With HSEsol, we obtain for spinel MnCr2S4 in Fd-3m (remark: not the ground state) a magnetic moment per atom of 1.57 μB/atom. Experimentally, MnCr2S4 (Fd-3m) has a saturation moment per atom of 0.181 μB (spinel, 4.2 K, at 10 kOe).

Calculations on FeMn2SO7 in Cm with r²SCAN yield a magnetic moment per atom of 1.27 μB/atom.